Simulation summary

Task: estimate the PBEsol result for BaNiS2 (space group P4/nmm) (-1% uniaxial strain along [110]) (remark: doubtful).
Answer: near-Fermi-level density of states (DOS, window half-width ≈ 0.2 eV) 0.490 states/eV per atom

Q: What does LAK give for TaN (space group P-62m, no. 189)?
A: The near-Fermi-level density of states (DOS, window half-width ≈ 0.2 eV) is 0.079 states/eV per atom.